compound & space group & theory & remark & result & expt. \\
\hline
AlGa2B3P6 & Cm & DFT-PBE & doubtful & average ε∞ 10.24; orientationally averaged refractive index in the long-wavelength limit 3.201 & - \\
NaSrPbLaTi4O12 & P-42m & DFT-PBE & - & average ε∞ 6.945; orientationally averaged refractive index in the long-wavelength limit 2.635 & - \\
Sc2GaN3 & Cmc21 & DFT-r2SCAN & - & average ε∞ 6.488; orientationally averaged refractive index in the long-wavelength limit 2.547 & - \\
Cd3F2Br4 & I4/mmm & DFT-r2SCAN & - & average ε∞ 3.044 & - \\
Ga3BP4 & P-43m & DFT-PBE & - & average ε∞ 11.11; orientationally averaged refractive index in the long-wavelength limit 3.332; birefringence (ne − no) 0.000 & - \\
MgCd2ZnSe4 & I-4 & DFT-PBEsol & doubtful & average ε∞ 6.745; orientationally averaged refractive index in the long-wavelength limit 2.597 & - \\
rocksalt zinc oxide & Fm-3m & PBE+D3 & - & average ε∞ 5.520; orientationally averaged refractive index in the long-wavelength limit 2.349; birefringence (ne − no) 0.000 & ZnO (wurtzite, P63mc): electronic permittivity 3.75; ZnO (zincite, P63mc): refractive index 2.013 (at 589 nm), size of the birefringence 0.016 (at 589 nm, natural crystal, 99.63% ZnO) \\
Al2AsSb & Cm & DFT-PBE & doubtful & average ε∞ 11.21 & - \\
Na4Mg2SeS3 & Fmm2 & DFT-PBEsol & - & average ε∞ 3.609; orientationally averaged refractive index in the long-wavelength limit 1.900 & - \\
GeSi5N8 & Pm & DFT-r2SCAN & - & average ε∞ 4.117; orientationally averaged refractive index in the long-wavelength limit 2.029 & - \\
ZrTiO4 (zirconium titanate) & Pnc2 & DFT-PBE & - & average ε∞ 5.948; orientationally averaged refractive index in the long-wavelength limit 2.439 & ZrTiO4 (Pbcn): refractive index 2.2 (film, at 500 nm) \\
TiGe3O8 & P3m1 & DFT-PBEsol & - & average ε∞ 2.520; orientationally averaged refractive index in the long-wavelength limit 1.587; birefringence (ne − no) 0.000 & - \\
BeIBr & Ima2 & r²SCAN+D3(BJ) & - & average ε∞ 3.250; orientationally averaged refractive index in the long-wavelength limit 1.803 & - \\
CaCl2 (calcium chloride) & Fm-3m & DFT-PBEsol & - & average ε∞ 3.221; orientationally averaged refractive index in the long-wavelength limit 1.795; birefringence (ne − no) 0.000 & CaCl2 (Pnnm): refractive index 1.52 (at 589 nm, 298 K) \\
BaSrTi2O6 (BST50) & Fm-3m & DFT-PBE & - & average ε∞ 6.559; orientationally averaged refractive index in the long-wavelength limit 2.561; birefringence (ne − no) 0.000 & Ba0.5Sr0.5TiO3 (alloy, Pm-3m): electronic permittivity 5.37 (298 K, square of refractive index, film deposited at 0% OMR, refractive index squared), refractive index 2.45 (film, at 470 nm, 298 K) \\
Sc3InAlGaN6 & Cm & DFT-PBEsol & doubtful & average ε∞ 9.123; orientationally averaged refractive index in the long-wavelength limit 3.021 & - \\
cubic perovskite cesium calcium chloride & - & DFT-PBE & - & average ε∞ 2.701; orientationally averaged refractive index in the long-wavelength limit 1.643; birefringence (ne − no) 0.000 & refractive index 1.603 (at 589 nm) \\
antifluorite lithium selenide & Fm-3m & DFT-PBE & - & average ε∞ 4.316; orientationally averaged refractive index in the long-wavelength limit 2.078; birefringence (ne − no) 0.000 & - \\
CdTiO3 (cadmium titanate) & R32 & DFT-PBEsol & - & average ε∞ 6.497; orientationally averaged refractive index in the long-wavelength limit 2.549 & - \\
alpha-aluminum oxide & R-3c & DFT-PBE & - & average ε∞ 3.261; orientationally averaged refractive index in the long-wavelength limit 1.806; birefringence (ne − no) -0.008 & electronic permittivity 3.1 (single crystal, 300 K), refractive index 1.77 (ruby, ruby), size of the birefringence 0.008 (corundum, ruby and sapphire varieties) \\
Cs3KCl4 & Im-3m & DFT-PBE & - & average ε∞ 2.693; orientationally averaged refractive index in the long-wavelength limit 1.641; birefringence (ne − no) 0.000 & - \\
MgZnIn4O8 & F-43m & DFT-PBEsol & - & average ε∞ 4.380; orientationally averaged refractive index in the long-wavelength limit 2.093; birefringence (ne − no) 0.000 & - \\
Al6AsP5 & P31m & DFT-PBE & - & average ε∞ 8.414 & - \\
In2S3 (indium(III) sulfide) & Cm & DFT-PBEsol & doubtful & average ε∞ 6.474; orientationally averaged refractive index in the long-wavelength limit 2.544 & In2S3 (β, I41/amd): electronic permittivity 6.5 (300 K, n-type); In2S3 (γ, P-3m1): refractive index 3.06 (300 K, As-doped) \\